| Crystal | Space group | Case | Functional | Remark | Result |
|---|---|---|---|---|---|
| MgP$_{2}$ | #64 | at 600 kelvin | DFT (r2SCAN) | - | median phonon MFP for thermal transport 11 nm; κ-weighted median phonon speed 3.8 km s⁻¹; median heat-carrier lifetime 2.9 ps |
| ErPdP | #62 | p-type transport | r²SCAN + SOC | The undoped crystal's own electrons and holes change the coefficient by 10 μV/K or more up to 10¹⁹ per cm³ at 300 K, up to 10²⁰ at 600 K and up to 10²⁰ at 900 K, and the second set's often at heavier doping and lower temperature too. Those values, of which some even have their sign reversed, hang on the overlap, and on giving electrons and holes the same relaxation time. r2SCAN can close a real gap. In the DFT code and without spin-orbit coupling, HSE06 gives these bands no gap | thermopower S with 1e+18 carriers/cm³ at 600 K -26 μV K⁻¹; thermopower S with 1e+19 carriers/cm³ at 600 K -14 μV K⁻¹; thermopower S with 1e+20 carriers/cm³ at 600 K 58 μV K⁻¹; thermopower S with 1e+21 carriers/cm³ at 600 K 26 μV K⁻¹ |
| cubic strontium fluoride | - | - | DFT (r2SCAN) | - | hole effective mass in the Fröhlich model 3.4 m_0; m$_{e}$* (Fröhlich model) 0.53 m_0 |
| Al9Si2O16(BO3) | Cm | - | DFT (r2SCAN) | - | refractive index n for polarisation along θ = 50° from z, φ = 180° from x 1.623; refractive index n for polarisation along θ = 40° from z, φ = 0° from x 1.639; n$_{b}$ 1.649 |
| Sr$_{2}$O(CN$_{2}$) | #166 | - | DFT (r2SCAN) | - | root-mean-square displacement of Sr along one axis at 298 K 0.095 Å; root-mean-square displacement of C along one axis at 298 K 0.094 Å; root-mean-square displacement of O along one axis at 298 K 0.103 Å; root-mean-square displacement of N along one axis at 298 K 0.110 Å |
| Ba$_{2}$(C$_{3}$O$_{3}$N$_{3}$)(OCN) | #2 | electron transport | HSE06 + SOC | - | thermopower S with 1e+18 carriers/cm³ at 300 K -610 μV K⁻¹; thermopower S with 1e+19 carriers/cm³ at 300 K -412 μV K⁻¹; thermopower S with 1e+20 carriers/cm³ at 300 K -220 μV K⁻¹; thermopower S with 1e+21 carriers/cm³ at 300 K -56 μV K⁻¹ |
| BaSnS$_{2}$ | #14 | - | r²SCAN+rVV10 | - | specific heat c$_{v}$ at 298 K 0.295 J/(g K) |
| HfB$_{2}$O$_{5}$ | #14 | at 300 kelvin | DFT (r2SCAN) | - | cutoff frequency for 50% of the phonon heat transport in 100 nm grains 96 cm⁻¹; cutoff frequency for 90% of the phonon heat transport in 100 nm grains 422 cm⁻¹ |